crystal, symmetry, system, method, remark, result
aluminium nitride (AlN), -, "point defect P_Al, lowest-energy configuration for each charge state", HSE06 hybrid DFT, not checked against measurements, "E_f(strained) − E_f(unstrained) for q = +2 at EF = E_VBM, hydrostatic ΔV/V0 = -1.5% -85 meV; E_f(strained) − E_f(unstrained) for q = +2 at EF = E_VBM, hydrostatic ΔV/V0 = +1.5% 83 meV; strain-induced shift in formation energy under -2% in-plane biaxial strain on (001), q = +2, EF = E_VBM -543 meV; strain-induced shift in formation energy under +2% in-plane biaxial strain on (001), q = +2, EF = E_VBM 538 meV; formation enthalpy change of the defect in charge state +2 with uniaxial loading along [100] to -1% strain, preferred orientation, Fermi energy at the valence-band edge -104 meV; formation enthalpy change of the defect in charge state +2 with uniaxial loading along [100] to +1% strain, preferred orientation, Fermi energy at the valence-band edge 101 meV"
4H-carborundum, -, "point defect Au_Si, lowest-energy configuration for each charge state", HSE06 hybrid DFT, not checked against measurements, "ΔEf (q = 0) at a hydrostatic volume change ΔV/V0 = -1.5% 194 meV; ΔEf (q = 0) at a hydrostatic volume change ΔV/V0 = +1.5% -188 meV; ΔE_form (-2% biaxial strain, (001) plane, q = 0) 446 meV; ΔE_form (+2% biaxial strain, (001) plane, q = 0) -449 meV; formation enthalpy change of the defect in charge state 0 with uniaxial loading along [100] to -1% strain, preferred orientation 86 meV; formation enthalpy change of the defect in charge state 0 with uniaxial loading along [100] to +1% strain, preferred orientation -91 meV"
indium gallium zinc oxide (InGaZnO4), P2/m, "F_i-F_i pair, ordered-cation model, ground-state structure for each q", HSE06 hybrid DFT, not checked against measurements, "ΔEf (q = 0) at a hydrostatic volume change ΔV/V0 = -1.5% 296 meV; ΔEf (q = 0) at a hydrostatic volume change ΔV/V0 = +1.5% -292 meV; ΔE_form (-2% biaxial strain, (001) plane, q = 0) 653 meV; ΔE_form (+2% biaxial strain, (001) plane, q = 0) -563 meV; formation energy relative to the unstrained crystal at -1% strain under [100] uniaxial stress, defect charge 0 52 meV; formation energy relative to the unstrained crystal at +1% strain under [100] uniaxial stress, defect charge 0 -48 meV"
cubic yttrium(III) oxide, -, "V_Y-V_O pair, lowest-energy configuration for each charge state", HSE06 hybrid DFT, not checked against measurements, "E_f(strained) − E_f(unstrained) for q = -3 at EF = E_VBM, hydrostatic ΔV/V0 = -1.5% 188 meV; E_f(strained) − E_f(unstrained) for q = -3 at EF = E_VBM, hydrostatic ΔV/V0 = +1.5% -203 meV; ΔEf at -2% biaxial strain in the (001) plane, lowest-energy defect orientation, q = -3, EF = E_VBM 71 meV; ΔEf at +2% biaxial strain in the (001) plane, lowest-energy defect orientation, q = -3, EF = E_VBM -503 meV; formation enthalpy change of the defect in charge state -3 with uniaxial loading along [110] to -1% strain, preferred orientation, Fermi energy at the valence-band edge -23 meV; formation enthalpy change of the defect in charge state -3 with uniaxial loading along [110] to +1% strain, preferred orientation, Fermi energy at the valence-band edge -142 meV"
C, Fd-3m, "Mn on C's site, in its lowest form at each charge", HSE06 hybrid DFT, -, "E_f(strained) − E_f(unstrained) for q = -1 at EF = E_VBM, hydrostatic ΔV/V0 = -1.5% 400 meV; E_f(strained) − E_f(unstrained) for q = -1 at EF = E_VBM, hydrostatic ΔV/V0 = +1.5% -392 meV; ΔEf at -2% biaxial strain in the (001) plane, lowest-energy defect orientation, q = -1, EF = E_VBM 787 meV; ΔEf at +2% biaxial strain in the (001) plane, lowest-energy defect orientation, q = -1, EF = E_VBM -1175 meV; formation enthalpy change of the defect in charge state -1 with uniaxial loading along [110] to -1% strain, preferred orientation, Fermi energy at the valence-band edge 176 meV; formation enthalpy change of the defect in charge state -1 with uniaxial loading along [110] to +1% strain, preferred orientation, Fermi energy at the valence-band edge -293 meV"
rutile germanium oxide, -, "point defect Si_Ge, lowest-energy configuration for each charge state", HSE06 hybrid DFT, not checked against measurements, "ΔEf (q = 0) at a hydrostatic volume change ΔV/V0 = -1.5% -110 meV; ΔEf (q = 0) at a hydrostatic volume change ΔV/V0 = +1.5% 104 meV; ΔE_form (-2% biaxial strain, (001) plane, q = 0) -158 meV; ΔE_form (+2% biaxial strain, (001) plane, q = 0) 116 meV; formation energy relative to the unstrained crystal at -1% strain under [100] uniaxial stress, defect charge 0 -18 meV; formation energy relative to the unstrained crystal at +1% strain under [100] uniaxial stress, defect charge 0 19 meV"
face-centered cubic cobalt metal, -, point defect Mn_Co, RPBE, this method missed its lab check, formation energy change ΔE_form for a -1.5% hydrostatic change in cell volume 45 meV; formation energy change ΔE_form for a +1.5% hydrostatic change in cell volume -45 meV; change in defect formation energy at -2% biaxial strain in the (111) plane 87 meV; change in defect formation energy at +2% biaxial strain in the (111) plane -89 meV; change in defect formation energy at -1% strain under uniaxial stress along [100] 7 meV; change in defect formation energy at +1% strain under uniaxial stress along [100] -9 meV
rutile stannic oxide, P4_2/mnm, "N_O-F_O pair, lowest-energy configuration for each charge state", HSE06 hybrid DFT, not checked against measurements, "ΔEf (q = 0) at a hydrostatic volume change ΔV/V0 = -1.5% 70 meV; ΔEf (q = 0) at a hydrostatic volume change ΔV/V0 = +1.5% -71 meV; ΔE_form (-2% biaxial strain, (001) plane, q = 0) 95 meV; ΔE_form (+2% biaxial strain, (001) plane, q = 0) -107 meV; formation energy relative to the unstrained crystal at -1% strain under [100] uniaxial stress, defect charge 0 10 meV; formation energy relative to the unstrained crystal at +1% strain under [100] uniaxial stress, defect charge 0 -12 meV"
indium(III) phosphide (InP), -, "point defect C_P, lowest-energy configuration for each charge state", HSE06 hybrid DFT, -, "E_f(strained) − E_f(unstrained) for q = -1 at EF = E_VBM, hydrostatic ΔV/V0 = -1.5% -149 meV; E_f(strained) − E_f(unstrained) for q = -1 at EF = E_VBM, hydrostatic ΔV/V0 = +1.5% 142 meV; strain-induced shift in formation energy under -2% in-plane biaxial strain on (001), q = -1, EF = E_VBM -259 meV; strain-induced shift in formation energy under +2% in-plane biaxial strain on (001), q = -1, EF = E_VBM 50 meV; formation energy relative to the unstrained crystal at -1% strain under [110] uniaxial stress, charge -1, Fermi energy at the valence band edge -96 meV; formation energy relative to the unstrained crystal at +1% strain under [110] uniaxial stress, charge -1, Fermi energy at the valence band edge 12 meV"
beta-trisilicon tetranitride, P6_3/m, "point defect Pb_Si, lowest-energy configuration for each charge state", HSE06 hybrid DFT, not checked against measurements, "E_f(strained) − E_f(unstrained) for q = -2 at EF = E_VBM, hydrostatic ΔV/V0 = -1.5% 277 meV; E_f(strained) − E_f(unstrained) for q = -2 at EF = E_VBM, hydrostatic ΔV/V0 = +1.5% -290 meV; strain-induced shift in formation energy under -2% in-plane biaxial strain on (001), q = -2, EF = E_VBM 734 meV; strain-induced shift in formation energy under +2% in-plane biaxial strain on (001), q = -2, EF = E_VBM -850 meV; formation enthalpy change of the defect in charge state -2 with uniaxial loading along [100] to -1% strain, preferred orientation, Fermi energy at the valence-band edge -39 meV; formation enthalpy change of the defect in charge state -2 with uniaxial loading along [100] to +1% strain, preferred orientation, Fermi energy at the valence-band edge -274 meV"
boron nitride (BN), F-43m, "V_B-C_N pair, lowest-energy configuration for each charge state", HSE06 hybrid DFT, not checked against measurements, "ΔEf (q = 0) at a hydrostatic volume change ΔV/V0 = -1.5% 88 meV; ΔEf (q = 0) at a hydrostatic volume change ΔV/V0 = +1.5% -98 meV; change in defect formation energy at -2% biaxial strain in the (001) plane, most favorable orientation, charge state 0 127 meV; change in defect formation energy at +2% biaxial strain in the (001) plane, most favorable orientation, charge state 0 -251 meV; formation enthalpy change of the defect in charge state 0 with uniaxial loading along [110] to -1% strain, preferred orientation 7 meV; formation enthalpy change of the defect in charge state 0 with uniaxial loading along [110] to +1% strain, preferred orientation -85 meV"
gallium(III) nitride (GaN), -, "point defect Co_Ga, lowest-energy configuration for each charge state", HSE06 hybrid DFT, not checked against measurements, "ΔEf (q = 0) at a hydrostatic volume change ΔV/V0 = -1.5% -1 meV; ΔEf (q = 0) at a hydrostatic volume change ΔV/V0 = +1.5% 1 meV; ΔE_form (-2% biaxial strain, (001) plane, q = 0) -8 meV; ΔE_form (+2% biaxial strain, (001) plane, q = 0) -12 meV; formation enthalpy change of the defect in charge state 0 with uniaxial loading along [100] to -1% strain, preferred orientation -9 meV; formation enthalpy change of the defect in charge state 0 with uniaxial loading along [100] to +1% strain, preferred orientation -6 meV"
zincblende Si0.5Ge0.5, -, "V_Si-B_Si pair, atomically ordered alloy, global-minimum geometry for each charge state q", HSE06 hybrid DFT, not checked against measurements, "ΔEf (q = 0) at a hydrostatic volume change ΔV/V0 = -1.5% -209 meV; ΔEf (q = 0) at a hydrostatic volume change ΔV/V0 = +1.5% 180 meV; change in defect formation energy at -2% biaxial strain in the (001) plane, most favorable orientation, charge state 0 -536 meV; formation enthalpy change of the defect in charge state 0 with uniaxial loading along [110] to -1% strain, preferred orientation -174 meV; formation enthalpy change of the defect in charge state 0 with uniaxial loading along [110] to +1% strain, preferred orientation 29 meV"
beta-gallia, -, "point defect N_i, lowest-energy configuration for each charge state", HSE06 hybrid DFT, the supercell may bias an open shell's anisotropy; not checked against measurements, "E_f(strained) − E_f(unstrained) for q = +1 at EF = E_VBM, hydrostatic ΔV/V0 = -1.5% 196 meV; E_f(strained) − E_f(unstrained) for q = +1 at EF = E_VBM, hydrostatic ΔV/V0 = +1.5% -192 meV; strain-induced shift in formation energy under -2% in-plane biaxial strain on (001), q = +1, EF = E_VBM 166 meV; strain-induced shift in formation energy under +2% in-plane biaxial strain on (001), q = +1, EF = E_VBM -30 meV; formation energy relative to the unstrained crystal at -1% strain under [100] uniaxial stress, charge +1, Fermi energy at the valence band edge 13 meV; formation energy relative to the unstrained crystal at +1% strain under [100] uniaxial stress, charge +1, Fermi energy at the valence band edge -10 meV"
monoclinic ZrO2, P21/c, "Hg on Zr's site, in its lowest form at each charge", HSE06 hybrid DFT, not checked against measurements, "E_f(strained) − E_f(unstrained) for q = -2 at EF = E_VBM, hydrostatic ΔV/V0 = -1.5% 184 meV; E_f(strained) − E_f(unstrained) for q = -2 at EF = E_VBM, hydrostatic ΔV/V0 = +1.5% -174 meV; strain-induced shift in formation energy under -2% in-plane biaxial strain on (001), q = -2, EF = E_VBM 527 meV; strain-induced shift in formation energy under +2% in-plane biaxial strain on (001), q = -2, EF = E_VBM -458 meV; formation energy relative to the unstrained crystal at -1% strain under [100] uniaxial stress, charge -2, Fermi energy at the valence band edge 109 meV; formation energy relative to the unstrained crystal at +1% strain under [100] uniaxial stress, charge -2, Fermi energy at the valence band edge -117 meV"
CuAu-I ordered In0.5Ga0.5As, -, "point defect Sn_In, atomically ordered alloy, global-minimum geometry for each charge state q", HSE06 hybrid DFT, not checked against measurements, "E_f(strained) − E_f(unstrained) for q = +1 at EF = E_VBM, hydrostatic ΔV/V0 = -1.5% 14 meV; E_f(strained) − E_f(unstrained) for q = +1 at EF = E_VBM, hydrostatic ΔV/V0 = +1.5% -14 meV; strain-induced shift in formation energy under -2% in-plane biaxial strain on (001), q = +1, EF = E_VBM 112 meV; strain-induced shift in formation energy under +2% in-plane biaxial strain on (001), q = +1, EF = E_VBM -61 meV; E_form(ε = -1%) − E_form(ε = 0), uniaxial σ ∥ [100] in tetragonal indexing, q = +1, EF = EV 65 meV; E_form(ε = +1%) − E_form(ε = 0), uniaxial σ ∥ [100] in tetragonal indexing, q = +1, EF = EV 10 meV"
ordered Hf0.5Zr0.5O2, Pc, "V_Zr-V_O pair, atomically ordered alloy, global-minimum geometry for each charge state q", HSE06 hybrid DFT, the supercell may bias an open shell's anisotropy; not checked against measurements, "E_f(strained) − E_f(unstrained) for q = -3 at EF = E_VBM, hydrostatic ΔV/V0 = -1.5% 123 meV; E_f(strained) − E_f(unstrained) for q = -3 at EF = E_VBM, hydrostatic ΔV/V0 = +1.5% -134 meV; strain-induced shift in formation energy under -2% in-plane biaxial strain on (001), q = -3, EF = E_VBM -42 meV; strain-induced shift in formation energy under +2% in-plane biaxial strain on (001), q = -3, EF = E_VBM -145 meV; formation energy relative to the unstrained crystal at -1% strain under [100] uniaxial stress, charge -3, Fermi energy at the valence band edge -59 meV; formation energy relative to the unstrained crystal at +1% strain under [100] uniaxial stress, charge -3, Fermi energy at the valence band edge 43 meV"
wurtzite ZnO, P63mc, "Cu on Zn's site next to interstitial H, in its lowest form at each charge", HSE06 hybrid DFT, not checked against measurements, "ΔEf (q = 0) at a hydrostatic volume change ΔV/V0 = -1.5% 91 meV; ΔEf (q = 0) at a hydrostatic volume change ΔV/V0 = +1.5% -94 meV; ΔE_form (+2% biaxial strain, (001) plane, q = 0) -213 meV; formation enthalpy change of the defect in charge state 0 with uniaxial loading along [100] to -1% strain, preferred orientation 23 meV; formation enthalpy change of the defect in charge state 0 with uniaxial loading along [100] to +1% strain, preferred orientation -35 meV"
baddeleyite-type hafnium dioxide, -, "point defect Ir_Hf, lowest-energy configuration for each charge state", HSE06 hybrid DFT, the spin is unsure; not checked against measurements, "E_f(strained) − E_f(unstrained) for q = +1 at EF = E_VBM, hydrostatic ΔV/V0 = -1.5% -109 meV; E_f(strained) − E_f(unstrained) for q = +1 at EF = E_VBM, hydrostatic ΔV/V0 = +1.5% 99 meV; strain-induced shift in formation energy under -2% in-plane biaxial strain on (001), q = +1, EF = E_VBM -264 meV; strain-induced shift in formation energy under +2% in-plane biaxial strain on (001), q = +1, EF = E_VBM 147 meV; formation energy relative to the unstrained crystal at -1% strain under [100] uniaxial stress, charge +1, Fermi energy at the valence band edge -44 meV; formation energy relative to the unstrained crystal at +1% strain under [100] uniaxial stress, charge +1, Fermi energy at the valence band edge 43 meV"
khatyrkite (copper dialuminide), -, point defect Fe_Al, DFT (PBEsol), not checked against measurements, formation energy change ΔE_form for a -1.5% hydrostatic change in cell volume -67 meV; formation energy change ΔE_form for a +1.5% hydrostatic change in cell volume 64 meV; change in defect formation energy at -2% biaxial strain in the (001) plane -56 meV; change in defect formation energy at +2% biaxial strain in the (001) plane -6 meV; change in defect formation energy at -1% strain under uniaxial stress along [100] -8 meV; change in defect formation energy at +1% strain under uniaxial stress along [100] 1 meV
alpha-Al2O3, R-3c, "Si on Al's site next to interstitial O, in its lowest form at each charge", HSE06 hybrid DFT, not checked against measurements, "E_f(strained) − E_f(unstrained) for q = -3 at EF = E_VBM, hydrostatic ΔV/V0 = -1.5% 511 meV; E_f(strained) − E_f(unstrained) for q = -3 at EF = E_VBM, hydrostatic ΔV/V0 = +1.5% -518 meV; strain-induced shift in formation energy under -2% in-plane biaxial strain on (001), q = -3, EF = E_VBM 1214 meV; strain-induced shift in formation energy under +2% in-plane biaxial strain on (001), q = -3, EF = E_VBM -1866 meV; formation enthalpy change of the defect in charge state -3 with uniaxial loading along [100] to -1% strain, preferred orientation, Fermi energy at the valence-band edge 250 meV; formation enthalpy change of the defect in charge state -3 with uniaxial loading along [100] to +1% strain, preferred orientation, Fermi energy at the valence-band edge -352 meV"
germanium (Ge), -, "O_i-N_Ge pair, lowest-energy configuration for each charge state", HSE06 hybrid DFT, -, "ΔEf (q = 0) at a hydrostatic volume change ΔV/V0 = -1.5% -43 meV; ΔEf (q = 0) at a hydrostatic volume change ΔV/V0 = +1.5% 36 meV; change in defect formation energy at -2% biaxial strain in the (001) plane, most favorable orientation, charge state 0 -139 meV; change in defect formation energy at +2% biaxial strain in the (001) plane, most favorable orientation, charge state 0 23 meV; formation enthalpy change of the defect in charge state 0 with uniaxial loading along [110] to -1% strain, preferred orientation -109 meV; formation enthalpy change of the defect in charge state 0 with uniaxial loading along [110] to +1% strain, preferred orientation -85 meV"
β-nickel monoaluminide, -, point defect Sc_Ni, DFT (PBEsol), not checked against measurements, formation energy change ΔE_form for a -1.5% hydrostatic change in cell volume 223 meV; formation energy change ΔE_form for a +1.5% hydrostatic change in cell volume -218 meV; change in defect formation energy at -2% biaxial strain in the (001) plane 144 meV; change in defect formation energy at +2% biaxial strain in the (001) plane -269 meV; change in defect formation energy at -1% strain under uniaxial stress along [100] 24 meV; change in defect formation energy at +1% strain under uniaxial stress along [100] -37 meV
C11b moly disilicide, -, point defect Mn_Mo, DFT (PBEsol), not checked against measurements, formation energy change ΔE_form for a -1.5% hydrostatic change in cell volume -107 meV; formation energy change ΔE_form for a +1.5% hydrostatic change in cell volume 100 meV; change in defect formation energy at -2% biaxial strain in the (001) plane -201 meV; change in defect formation energy at +2% biaxial strain in the (001) plane 134 meV; change in defect formation energy at -1% strain under uniaxial stress along [100] -37 meV; change in defect formation energy at +1% strain under uniaxial stress along [100] 24 meV